{"compound": "ordered Sn0.5Ge0.5O", "space_group": "Pc, #7", "method": "MACE-MPA-0 (machine-learned potential)", "remark": "doubtful: it includes the strain energy of another functional's geometry", "formation enthalpy [eV/atom]": -1.35}
{"compound": "NiFePt2Ca4N2", "space_group": "I4/mmm, #139", "method": "MS-PBEl", "net magnetic moment μ [μ_B/atom]": 0.20}
{"compound": "TlIn4Br3I2", "space_group": "C2/m", "method": "PBEsol", "atomic volume [Å3/atom]": 36.4}
{"compound": "Cu2Mg2Cd", "space_group": "I4/mmm, #139", "method": "MS2", "remark": "doubtful", "mean density of states in a window of roughly ±0.2 eV centred on EF [states/eV per atom]": 0.322}
{"compound": "TlK2RbBr4", "space_group": "P2/m, #10", "system": "+2.4% biaxial strain in the (001) plane", "method": "RS-DDH+SOC", "theoretical smallest direct gap [eV]": 5.754}
{"compound": "WAu6Sn", "space_group": "P4/mmm", "method": "PBEsol", "formation enthalpy [eV/atom]": 0.27}
{"compound": "MgSrSSe", "space_group": "R3m, #160", "method": "PBEsol", "atomic volume [Å3/atom]": 23.2}
{"compound": "Na2ZrO3", "space_group": "Cmmm", "method": "HSE06+BSE", "exciton binding energy (lowest direct state) [eV]": 0.876, "optical gap (lowest bright exciton) [eV]": 4.444, "RI at 589 nm (incl. excitons)": 1.990, "expt.": "Na2ZrO3 (C2/c): refractive index = 1.72 (at 589 nm, least principal value)"}
{"compound": "Al5CuW4", "space_group": "P4/mmm, #123", "method": "PET-OMat-S (machine-learned potential)", "G_VRH [GPa]": 41.84, "VRH Young's modulus [GPa]": 114.9, "elastic tensor component C11 [GPa]": 174.3, "elastic tensor component C12 [GPa]": 164.6, "elastic tensor component C13 [GPa]": 103.7, "elastic tensor component C33 [GPa]": 276.2}
{"compound": "BiSbSTeSe", "space_group": "Cm, #8", "system": "+2% biaxial strain in the (100) plane, other dimensions held", "method": "HSE06+D3(BJ)", "theoretical energy gap [eV]": 0.66}
{"compound": "MoZrGeS6", "space_group": "P3m1, #156", "method": "r2SCAN+rVV10", "mass density [g/cc]": 4.186, "average nearest-neighbor distance [Å]": 2.465, "length of lattice vector a [Å]": 3.451, "c lattice constant [Å]": 17.40, "mean Mo-site bond distance (CN = 6) [Å]": 2.456}
{"compound": "Al3PAs2", "space_group": "P3m1, #156", "system": "at 3 GPa", "method": "LDA", "atomic volume [Å3/atom]": 20.9}